Within r2SCAN, Zn2MgY3 [P4/mmm] is found to have a d ln M/d ln V of -1.50 and a bulk modulus under hydrostatic loading of 54.9 GPa. Al4Pt3NiY2 [P-4m2] was studied in r2SCAN, where its d ln M/d ln V equals 3.63 and its bulk modulus under hydrostatic loading equals 131 GPa. Rh4La2Sb3Te [P-4m2] was studied in r2SCAN, where its d ln M/d ln V equals 2.52 and its bulk modulus under hydrostatic loading equals 119 GPa. VGaInF6 [P312] was studied in r2SCAN+U, where its d ln M/d ln V equals 0.00 and its bulk modulus under hydrostatic loading equals 36.7 GPa.